Compound, Symmetry, Functional, Result
TaVI6, "P-31m, trigonal", r2SCAN+U+rVV10, magnitude of the Ta spin magnetic moment with spin-orbit coupling 0.51 μ_B; magnitude of the V spin magnetic moment with spin-orbit coupling 2.54 μ_B; total spin moment (SOC included) 2.05 μB per formula unit
SrCa2IrO6, "P2_1/c, monoclinic", r²SCAN, magnitude of the Ir spin magnetic moment with spin-orbit coupling 1.11 μ_B; magnitude of the O spin magnetic moment with spin-orbit coupling 0.15 μ_B
Y7Cu2Te2, "Imm2, orthorhombic", r²SCAN, magnitude of the Y spin magnetic moment with spin-orbit coupling 0.11 μ_B
Hf6MnBi2, P-62m, r²SCAN, magnitude of the Mn spin magnetic moment with spin-orbit coupling 2.71 μ_B
Hf4Co3Ni, "R-3m, rhombohedral", r²SCAN, magnitude of the Hf spin magnetic moment with spin-orbit coupling 0.18 μ_B; magnitude of the Co spin magnetic moment with spin-orbit coupling 1.42 μ_B; magnitude of the Ni spin magnetic moment with spin-orbit coupling 0.51 μ_B; total spin moment (SOC included) 2.07 μB per formula unit
Li2CeNpS4, "P2/m, monoclinic", r²SCAN, magnitude of the Ce spin magnetic moment with spin-orbit coupling 0.98 μ_B; magnitude of the Np spin magnetic moment with spin-orbit coupling 3.49 μ_B
VPdAu6, "P4/mmm, tetragonal", r²SCAN, magnitude of the V spin magnetic moment with spin-orbit coupling 2.53 μ_B
Li4RhHfO6, C2, r²SCAN, magnitude of the Rh spin magnetic moment with spin-orbit coupling 0.52 μ_B; total spin moment (SOC included) 0.99 μB per formula unit